Compound & System & Theory & Remark & Result \\
\hline
reaction Ru(PhEt)(chd)* → Ru(cyclo[CH2CHCHCHCHCH])(PhEt)* + H* on Ru(0001) precovered with 3.8 NH per nm² & 1.59 nm² cell, PhEt: ethylbenzene, chd: 1,3-cyclohexadiene & harmonic transition-state theory on r2SCAN+rVV10//rev-vdW-DF2 & the same calculation in rev-vdW-DF2 missed its lab check on clean surfaces' barriers; any barrier to entering the layer is left out; may be too fast, as any rise to the separated fragments isn't counted & log10 of the reactive uptake coefficient at 300 °C, excluding site blocking by the layer -0.1 \\
reaction Rh(acac)(CO)2* → Rh(CO)2* + acac* on Rh(111) precovered with 23.5 B per nm² & 1.57 nm² cell, acac: acetylacetonate & harmonic transition-state theory on rev-vdW-DF2 & this method missed its lab check on clean surfaces' barriers; the layer has a lower arrangement that the search missed; the saddle has no imaginary mode on a rigid slab; the surface itself rearranges; the search may have missed a lower arrangement of the layer; may be too fast, as any rise to the separated fragments isn't counted & log10 of the probability of reaction per surface impingement from the gas at 300 °C 0.0 \\
loss of one Cl atom from adsorbed MoOCl4 to the Mo(110) surface, leaving MoOCl3* and Cl*, at a chlorine precoverage of 8.0 atoms per nm² & surface cell area 1.12 nm² & harmonic transition-state theory on RPBE//rev-vdW-DF2 & the layer rearranges into a higher form than its reference, and a lower one may exist; any barrier to entering the layer is left out; only an estimate, as no saddle converged; may be too fast, as any rise to the separated fragments isn't counted & log10 of the reactive uptake coefficient at 300 °C, excluding site blocking by the layer -12.3 \\